Computed values

## rosiaite (PbSb2O6), free holes
HSE06 + spin-orbit coupling results
Seebeck coefficient (1e+18 cm⁻³ doping, 300 K): 502 μV K⁻¹
Seebeck coefficient (1e+19 cm⁻³ doping, 300 K): 306 μV K⁻¹
Seebeck coefficient (1e+20 cm⁻³ doping, 300 K): 131 μV K⁻¹
Seebeck coefficient (1e+21 cm⁻³ doping, 300 K): 42 μV K⁻¹

## Ba3 Se1 Te2 in Immm, orthorhombic, free holes
HSE06 + spin-orbit coupling results
Seebeck coefficient (1e+18 cm⁻³ doping, 300 K): 452 μV K⁻¹
Seebeck coefficient (1e+19 cm⁻³ doping, 300 K): 266 μV K⁻¹
Seebeck coefficient (1e+20 cm⁻³ doping, 300 K): 124 μV K⁻¹
Seebeck coefficient (1e+21 cm⁻³ doping, 300 K): 47 μV K⁻¹

## B1 Ba2 F1 N2 in Pnma, orthorhombic, n-type carriers
HSE06 + spin-orbit coupling results
Seebeck coefficient (1e+18 cm⁻³ doping, 300 K): -512 μV K⁻¹
Seebeck coefficient (1e+19 cm⁻³ doping, 300 K): -319 μV K⁻¹
Seebeck coefficient (1e+20 cm⁻³ doping, 300 K): -166 μV K⁻¹
Seebeck coefficient (1e+21 cm⁻³ doping, 300 K): -64 μV K⁻¹

## BaLa2ZnO5 in I4/mcm, holes
r2SCAN + spin-orbit coupling results
Seebeck coefficient (1e+18 cm⁻³ doping, 300 K): 556 μV K⁻¹
Seebeck coefficient (1e+19 cm⁻³ doping, 300 K): 362 μV K⁻¹
Seebeck coefficient (1e+20 cm⁻³ doping, 300 K): 192 μV K⁻¹
Seebeck coefficient (1e+21 cm⁻³ doping, 300 K): 73 μV K⁻¹

## Ga1 In1 Mg1 Te4 in I-4, tetragonal, n-type carriers
HSE06 + spin-orbit coupling results
Seebeck coefficient (1e+18 cm⁻³ doping, 300 K): -459 μV K⁻¹
Seebeck coefficient (1e+19 cm⁻³ doping, 300 K): -269 μV K⁻¹
Seebeck coefficient (1e+20 cm⁻³ doping, 300 K): -125 μV K⁻¹
Seebeck coefficient (1e+21 cm⁻³ doping, 300 K): -51 μV K⁻¹

## Sr2Sn(Se4)(OH)6·6H2O in P-1, triclinic, n-type carriers
r2SCAN + spin-orbit coupling results
remark: The undoped crystal's own electrons and holes change the coefficient by 10 μV/K or more up to 10¹⁹ per cm³ at 900 K, and the second set's often at heavier doping and lower temperature too. Those values hang on the gap, and on giving electrons and holes the same relaxation time. r2SCAN usually makes a gap too narrow. HSE06 gives these bands a gap of 1.45 eV
Seebeck coefficient (1e+18 cm⁻³ doping, 300 K): -514 μV K⁻¹
Seebeck coefficient (1e+19 cm⁻³ doping, 300 K): -315 μV K⁻¹
Seebeck coefficient (1e+20 cm⁻³ doping, 300 K): -124 μV K⁻¹
Seebeck coefficient (1e+21 cm⁻³ doping, 300 K): -18 μV K⁻¹

## B6 Cr2 Th1 in Immm, orthorhombic, n-type carriers
r2SCAN + spin-orbit coupling results
remark: The undoped crystal's own electrons and holes change the coefficient by 10 μV/K or more up to 10²¹ per cm³ at 300 K, up to 10²¹ at 600 K and up to 10²¹ at 900 K, and the second set's often at heavier doping and lower temperature too. Those values, of which some even have their sign reversed, hang on the overlap, and on giving electrons and holes the same relaxation time. r2SCAN can close a real gap
Seebeck coefficient (1e+18 cm⁻³ doping, 300 K): 13 μV K⁻¹
Seebeck coefficient (1e+19 cm⁻³ doping, 300 K): 13 μV K⁻¹
Seebeck coefficient (1e+20 cm⁻³ doping, 300 K): 13 μV K⁻¹
Seebeck coefficient (1e+21 cm⁻³ doping, 300 K): 10 μV K⁻¹

## Ag2 Se3 Si1 in P21/c, monoclinic, n-type carriers
HSE06 + spin-orbit coupling results
Seebeck coefficient (1e+18 cm⁻³ doping, 300 K): -275 μV K⁻¹
Seebeck coefficient (1e+19 cm⁻³ doping, 300 K): -107 μV K⁻¹
Seebeck coefficient (1e+20 cm⁻³ doping, 300 K): -30 μV K⁻¹

## C1 N2 Na2 in C2/m, monoclinic, n-type carriers
HSE06 + spin-orbit coupling results
Seebeck coefficient (1e+18 cm⁻³ doping, 300 K): -448 μV K⁻¹
Seebeck coefficient (1e+19 cm⁻³ doping, 300 K): -254 μV K⁻¹
Seebeck coefficient (1e+20 cm⁻³ doping, 300 K): -93 μV K⁻¹
Seebeck coefficient (1e+21 cm⁻³ doping, 300 K): -22 μV K⁻¹

## GeB4O7 in Pmn21, holes
r2SCAN + spin-orbit coupling results
Seebeck coefficient (1e+18 cm⁻³ doping, 300 K): 584 μV K⁻¹
Seebeck coefficient (1e+19 cm⁻³ doping, 300 K): 387 μV K⁻¹
Seebeck coefficient (1e+20 cm⁻³ doping, 300 K): 202 μV K⁻¹
Seebeck coefficient (1e+21 cm⁻³ doping, 300 K): 86 μV K⁻¹

## Bi1 Ca3 Sb1 in Pmmn, orthorhombic, free holes
r2SCAN + spin-orbit coupling results
remark: The undoped crystal's own electrons and holes change the coefficient by 10 μV/K or more up to 10¹⁸ per cm³ at 600 K and up to 10¹⁹ at 900 K, and the second set's often at heavier doping and lower temperature too. Those values hang on the gap, and on giving electrons and holes the same relaxation time. r2SCAN usually makes a gap too narrow. HSE06 gives these bands a gap of 0.82 eV
Seebeck coefficient (1e+18 cm⁻³ doping, 300 K): 388 μV K⁻¹
Seebeck coefficient (1e+19 cm⁻³ doping, 300 K): 202 μV K⁻¹
Seebeck coefficient (1e+20 cm⁻³ doping, 300 K): 73 μV K⁻¹
Seebeck coefficient (1e+21 cm⁻³ doping, 300 K): 13 μV K⁻¹

## Ag3 Cu3 P2 S8 in P1, triclinic, free holes
r2SCAN + spin-orbit coupling results
Seebeck coefficient (1e+18 cm⁻³ doping, 300 K): 489 μV K⁻¹
Seebeck coefficient (1e+19 cm⁻³ doping, 300 K): 295 μV K⁻¹
Seebeck coefficient (1e+20 cm⁻³ doping, 300 K): 132 μV K⁻¹
Seebeck coefficient (1e+21 cm⁻³ doping, 300 K): 58 μV K⁻¹

## Ga4 O7 Sr1 in Pmn21, orthorhombic, free holes
HSE06 + spin-orbit coupling results
Seebeck coefficient (1e+18 cm⁻³ doping, 300 K): 743 μV K⁻¹
Seebeck coefficient (1e+19 cm⁻³ doping, 300 K): 544 μV K⁻¹
Seebeck coefficient (1e+20 cm⁻³ doping, 300 K): 346 μV K⁻¹
Seebeck coefficient (1e+21 cm⁻³ doping, 300 K): 149 μV K⁻¹

## Ba3Sb2O in Pbam, holes
HSE06 + spin-orbit coupling results
Seebeck coefficient (1e+18 cm⁻³ doping, 300 K): 532 μV K⁻¹
Seebeck coefficient (1e+19 cm⁻³ doping, 300 K): 338 μV K⁻¹
Seebeck coefficient (1e+20 cm⁻³ doping, 300 K): 168 μV K⁻¹
Seebeck coefficient (1e+21 cm⁻³ doping, 300 K): 35 μV K⁻¹

## antiperovskite Sm3TlC, free holes
r2SCAN + spin-orbit coupling results
remark: The undoped crystal's own electrons and holes change the coefficient by 10 μV/K or more up to 10²⁰ per cm³ at 300 K, up to 10²¹ at 600 K and up to 10²¹ at 900 K, and the second set's often at heavier doping and lower temperature too. Those values hang on the overlap, and on giving electrons and holes the same relaxation time. r2SCAN can close a real gap. In the DFT code and without spin-orbit coupling, HSE06 gives these bands no gap
Seebeck coefficient (1e+18 cm⁻³ doping, 300 K): 19 μV K⁻¹
Seebeck coefficient (1e+19 cm⁻³ doping, 300 K): 20 μV K⁻¹
Seebeck coefficient (1e+20 cm⁻³ doping, 300 K): 32 μV K⁻¹
Seebeck coefficient (1e+21 cm⁻³ doping, 300 K): 50 μV K⁻¹

## Bi1 In3 S4 in Cc, monoclinic, n-type carriers
HSE06 + spin-orbit coupling results
Seebeck coefficient (1e+18 cm⁻³ doping, 300 K): -340 μV K⁻¹
Seebeck coefficient (1e+19 cm⁻³ doping, 300 K): -155 μV K⁻¹
Seebeck coefficient (1e+20 cm⁻³ doping, 300 K): -43 μV K⁻¹